DFT results

the reaction AlH2* → AlH* + H* on Ru(0001)
functional: harmonic transition-state theory on RPBE//rev-vdW-DF2
200 °C forward rate constant, log10(k/s⁻¹): 12.4
300 °C forward rate constant, log10(k/s⁻¹): 12.4
400 °C forward rate constant, log10(k/s⁻¹): 12.5
log10 of the reverse rate coefficient in s⁻¹ per surface site at 300 °C, for unit coverages of the reacting species: 13.1

amorphous SiO2 with 4.1 OH per nm², reaction O-H* + Mo(cht)(CO)3 → O-Mo(CO)3(cht·H)* (Mo(cht)(CO)3 = tricarbonyl(cycloheptatriene)molybdenum) at a full inhibitor layer of (dimethylamino)trimethylsilane (bound by SiMe3(NMe2) + H* → SiC3H9* + C2H7N; 2.8 per nm²), 1.45 nm² cell, gas at 10 Pa
functional: transition-state theory on r2SCAN+rVV10
remark: not checked against measurements; an upper limit; from a constrained structure, not a true saddle; one patch of a glass that a learned potential made; the slab has a lower form; the true top may be higher; with estimated vibrations
Arrhenius activation energy at 250 °C, relative to the adsorbed state: 2.28 eV
log10 of the prefactor of the reaction from the adsorbed state in s⁻¹ at 250 °C: 12.6
log10 of the forward rate constant from the adsorbed state (s⁻¹) at 250 °C: -9.4
log10 of the reaction probability at 250 °C: -22.5

Cu [Fm3̄m, No. 225], equitriaxial tensile stress state
functional: RPBE
σ_hyd (tensile, mean linear strain 12%): 17.4 GPa
σ_hyd (tensile, mean linear strain 14%): 17.6 GPa
σ_hyd (tensile, mean linear strain 16%): 17.4 GPa
σ_hyd (tensile, mean linear strain 18%): 17.0 GPa

the gas-phase dissociative ionization e⁻ + GeCl3(NC4H8) → GeCl2(NC4H8) + Cl⁺ + 2 e⁻, ligand: pyrrolidino
functional: ωB97M-V//ωB97X-D3(BJ)
remark: not checked against measurements
thermodynamic threshold (T = 0 K): 16.81 eV

NiAl [Pm3̄m, No. 221], Mn diffusion via vacancies, substitutional on the Al site, paired with V_Al
functional: r²SCAN
remark: not checked against measurements
impurity–vacancy binding energy (positive if attractive): 0.02 eV

substitutional I at a site 4.6 Å below the Nb(110) surface
functional: rev-vdW-DF2
vertical position of I above the clean surface's outermost atoms: -4.57 Å
shift of I from its lattice site: 0.01 Å
distance from the iodine atom to its nearest niobium neighbor: 2.91 Å
Bader effective charge of I: -0.81 e
largest atomic displacement in the host lattice: 0.10 Å

polar o-ZrO₂ with 18.8% of the cations replaced by Sb and 4.69% of the O sites left vacant as compensation, 0 GPa, Zr₂₆Sb₆O₆₁ quasirandom supercell, single configuration
functional: LDA
remark: not checked against measurements
theoretical energy gap (counting any defect levels): 2.22 eV

Al [Fm-3m], B step (close-packed, with a triangular microfacet) on the (111) surface, unreconstructed, one layer high, from the vicinal (331) surface with terraces 5.7 Å wide, for the Al atom with 7 neighbours within 3.41 Å
functional: PBEsol
atomic shift from the bulk-truncated position perpendicular to the vicinal plane (positive toward the vacuum): -0.09 Å
mean signed deviation of bond lengths from their bulk values: -1.4 %

the gas-phase dissociative electron attachment e⁻ + TiCl2I → TiClI⁻ + Cl
functional: r2SCAN-D4//ωB97X-D3(BJ)
remark: not checked against measurements; a ground state's spin is unsure
thermodynamic threshold (T = 0 K): 3.06 eV

amorphous InGaZnO₄ cooled from the melt at 270 K/ps, Zn atom (bonded to 6 O; 3.84 Å from the defect) at an O vacancy holding two H (charge 0; as two H on metals; the missing O was bonded to 1 In, 1 Ga and 2 Zn; nearest metals Ga at 1.8 Å, Zn at 2.0 Å, In at 2.2 Å, Zn at 2.3 Å and In at 3.6 Å)
functional: LAK on r2SCAN geometries
remark: such values missed their lab check; a learned potential made the glass
nuclear quadrupole coupling constant C_Q of ⁶⁷Zn: -15.4 MHz

4H-SiC(0001) slab with one H adsorbed on every first-layer Si atom, band of the bend of SiH bonded to three C (8 modes per cell) at the reacting site after the step Si-H* + MoO2Cl2 → Si-MoO2Cl* + HCl, in-plane cell area of 1.0 nm²
functional: rev-vdW-DF2
remark: not checked against measurements; the product may have lower forms; less sure, as it couples to atoms that were held
surface-normal component of the infrared intensity per cell: 0.5 km/mol

single hydrogen atom at an oxygen vacancy site in a-Ga₂O₃, averaged over sites
functional: HSE06
remark: a learned potential made the glass; not checked against measurements; leaves out levels buried in the valence band, so may be too shallow
filled KS defect level vs. CBM, q = -1: -1.99 eV

wurtzite GaN [P6₃mc, No. 186], Pt_{Ga}, 1×10^20 uncharged defects per cm³, each with 3 unpaired electrons
functional: PBEsol (partly with r2SCAN force constants) + T-matrix and Boltzmann transport
remark: the same calculation in r2SCAN missed its lab check; leaves out scattering by the defect's spin or reorientation
mean rate of pure mass-difference scattering of phonons by defects at 1 THz: 0.18 ns⁻¹
mean rate of pure mass-difference scattering of phonons by defects at 1.5 THz: 1.2 ns⁻¹
mean rate of pure mass-difference scattering of phonons by defects at 2 THz: 5.7 ns⁻¹
mean rate of pure mass-difference scattering of phonons by defects at 3 THz: 120 ns⁻¹
mean rate of pure mass-difference scattering of phonons by defects at 4 THz: 60 ns⁻¹
mean rate of pure mass-difference scattering of phonons by defects at 6 THz: 32 ns⁻¹

2-atom Ir cluster adsorbed on Cl-passivated Si(100)-2×1, one Cl bonded to every dimer atom, most stable structure found, including reactions with the surface
functional: r2SCAN+rVV10
remark: this method missed its lab check; an atom lies within the surface; may include a change of the surface itself; includes the cost of raising sunken adatoms to the surface; it reacts with the surface, and a lower structure may well be missing
per-atom dissociation energy of the supported cluster into isolated adatoms: 0.35 eV

an O vacancy near the interface of amorphous ZrO2 on amorphous Al2O3, 0.1 Å into the amorphous Al2O3 from interface 1, at a site bonded to 1 Al + 2 Zr, Fermi level at the VBM of amorphous ZrO2, against O2 molecules
functional: HISS
remark: one site in one model; a nearby site is lower; a lower state of another sort isn't counted; not checked against measurements
E^f (q = 0): 6.99 eV

F_Mo defect 4.6 Å beneath the Si-terminated hexagonal MoSi₂(101̄1) surface, fluorine relaxes away from the ideal site
functional: r2SCAN+rVV10 on rescaled rev-vdW-DF2 geometries
remark: the same calculation in rev-vdW-DF2 missed its lab check on pure metals
F-for-Mo substitutional energy with μ(F) = E(HF, gas) − ½E(H₂, gas) and μ(Mo) = E(solid Mo) per atom: 3.83 eV

amorphous Ta₂O₅ film surface with an areal OH density of 4.7/nm², reaction O-[C5H13O2Si]* + HfCl4 → O-HfCl3* + [C5H13O2Si]Cl at a full inhibitor layer of trimethoxy(propyl)silane (bound by Si(nPr)(OMe)3 + H* → SiC5H13O2* + CH4O; 1.6 per nm²), less one molecule per cell,, A = 1.27 nm² per cell
functional: HSE06-D3(BJ)//r2SCAN+rVV10
remark: not checked against measurements; one patch of a glass that a learned potential made; the slab has a lower form
transition-state energy referenced to the reactants at infinite separation: 0.55 eV
ETS − EIS, with the adsorbed state as initial state (IS): 2.49 eV
reaction energy with the products still adsorbed, referenced to the separated reactants: -1.06 eV
reaction energy to the fully separated products, referenced to the separated reactants: 0.07 eV

amorphous Al₂O₃ capacitor with W(110) electrodes and 6.2 excess O atoms per nm², O atom (bonded to 3 Al at 1.78 to 1.91 Å; 3.7 Å into the amorphous Al2O3 from the electrode's outer plane) in a stack
functional: LAK ΔSCF on r2SCAN geometries
remark: atoms' shifts narrowly missed their lab check; one small model of the interface; the stack has a lower, rebuilt form; the oxide's binding energies are probably too high
O 1s CEBE (zero at EF, scale calibrated to one measured line): 531.66 eV

gaseous tris(methylcyclopentadienyl)scandium (Sc(MeCp)3), C atom (bonded to H, 2 C and Sc; C-C 1.41 to 1.42 Å, C-Sc 2.50 Å; one of 6 alike), free molecule
functional: r2SCAN ΔSCF on r2SCAN+rVV10 geometries
remark: its lab check passed, but lacked some of these elements
C 1s CEBE (vs. vacuum, calibrated to one measured line): 289.36 eV
EB(C 1s) − EB(C 1s of C bonded to 4 H in gas-phase CH₄): -1.48 eV
initial-state term of ΔEB(C 1s) relative to C attached to 4 H in CH₄ gas: 0.37 eV
core-hole screening part of the C 1s CLS relative to C coordinated to 4 H in an isolated CH₄ molecule: -1.85 eV

CH₃CCC(CH₃)O on the mixed aluminum/rhodium-terminated RhAl (110) surface
functional: RPBE//rev-vdW-DF2
remark: the same calculation in rev-vdW-DF2 missed its lab check
adsorption energy E_ads (negative = bound): -1.44 eV
formation energy (gas-phase references: CH₄, H₂O, H₂): 6.44 eV

BN [F4̄3m, No. 216], γ-line for a rigid shift of 1/2[11̄0] on the (111) plane, slip between the widely spaced atomic planes (shuffle)
functional: LDA on r2SCAN geometries
remark: not checked against measurements
unstable stacking-fault energy, relaxed only along the normal: 7367 mJ/m²

(Zn, Ta)-codoped w-GaN with Zn on 4.17% and Ta on 2.08% of cation sites, 0 GPa, Ga₄₅Zn₂TaN₄₈ quasirandom supercell, single configuration
functional: r2SCAN+rVV10
average volume per cation: 22.79 Å3
c/a: 1.626
average internal parameter u: 0.3770

Si(001)-(2×1) with all other surface sites capped by H, reaction AsH3(g) → AsH2* + H* (dissociative adsorption) at the two atoms of one dimer (bare Ge and bare Ge), A = 2.36 nm² per surface cell
functional: transition-state theory on r2SCAN+rVV10
remark: this method missed its lab check on barriers
log10 of the surface reaction rate constant in s⁻¹, starting from the adsorbed state, at 800 °C: 9.8
log10 of the surface reaction rate constant in s⁻¹, starting from the adsorbed state, at 1000 °C: 10.2

bare (001)-oriented C54 TiSi₂ compared to amorphous SiO₂ having 4.1 OH sites per square nanometer, initial uptake of tricarbonyl(trimethylenemethane)ruthenium after the inhibitor (dimethylamino)trimethylsilane (100 Pa; a full layer wherever it stays), precursor pressure of 10 Pa
functional: transition-state theory on optB88-vdW//r2SCAN+rVV10 (no better than guessing on published processes)
remark: r2SCAN+rVV10 missed its lab check on sticking probabilities; first steps on ideal surfaces, not a film's selectivity; one patch of a glass that a learned potential made; the limits are for a further step that takes 1 s or no time; the reference surface relaxed to a lower form; the slab has a lower form; this approach missed its lab check on selectivity; uptake on SiO2 is rough; uptake on TiSi2(001) is rough
lower limit of lg(r_TiSi₂(001)/r_SiO₂) at 150 °C: 24.0
lower limit of lg(r_TiSi₂(001)/r_SiO₂) at 250 °C: 16.8
upper limit of log10 of the uptake rate on TiSi₂(001) over that on SiO₂ at 150 °C: 36.4
upper limit of log10 of the uptake rate on TiSi₂(001) over that on SiO₂ at 250 °C: 31.6